Calculated properties

With SevenNet-l3i5 (machine-learned potential), we obtain for TeTiO4 (space group Cmmm) (remark: without LO-TO splitting) a maximum zone-center phonon frequency (no LO-TO splitting) of 626 cm⁻¹. With GGA-PBE, we obtain for Sr2HfSnO6 (space group P4/mmm) a formation energy from the elements of -2.82 eV atom⁻¹. With PBE+U, we obtain for cubic iron trifluoride (space group Pm-3m) ((001)-plane biaxial strain: +1.6%, cell clamped out of plane) a largest atomic spin magnetic moment of 4.480 μB, an energy relative to the unstrained structure of 4.757 meV per atom and a mean in-plane stress (negative in compression) of 3.958 GPa. As measured, unstrained FeF3 (pyrochlore, Fd-3m) has an ordered moment of 3.32 μB (for Fe, neutron diffraction). Calculations on LiCu2Al2 (space group P4/nmm) with SevenNet-l3i5 (machine-learned potential) (remark: without LO-TO splitting) yield a maximum zone-center phonon frequency (no LO-TO splitting) of 367 cm⁻¹. Calculations on Ni3Cu3Sn2 (space group Pmm2) with DFT-LDA yield a DOS near EF (about ±0.2 eV) of 0.500 states/eV per atom. With DFT-LDA, we obtain for a freestanding sheet of molybdenum ditelluride (+4% equibiaxial in-plane strain) an ionisation energy of 5.34 eV. Calculations on Hf2TiC2O (space group I4/mmm) with GGA-PBEsol yield a formation energy from the elements of -1.50 eV atom⁻¹. Calculations on zirconium diselenide (space group P21/c) with r2SCAN+D3(BJ) yield a unit cell dimension a of 6.375 angstrom, a cell parameter along the b axis of 6.723 angstrom, a unit-cell parameter c of 6.581 angstrom, a mass density of 5.938 g/cm³, an average nearest-neighbor distance of 2.670 angstrom and a β (conventional cell) of 98.81 degrees. Measurements on ZrSe2 (P-3m1) find a density of 5.47 g/cm³. With PBE+D3(BJ), we obtain for β-sodium disulfide ((0001) in-plane biaxial strain of +2%) an electron effective mass of 0.58 m0. Calculations on Cs3Cl2Br (space group Immm) (uniaxial ε_[100] = -3.6%, ε⊥ = 0) with vdW-DF-cx yield an energy relative to the unstrained structure of 4.196 meV per atom and a uniaxial stress (tension positive) of -0.879 GPa. Calculations on Bi2TiAlO6 (space group P4/mmm) with GGA-PBE yield a volume of 11.8 Å3/atom. Calculations on In4PNSb2 (space group Pmm2) with GGA-PBEsol yield a formation energy from the elements of 0.10 eV atom⁻¹.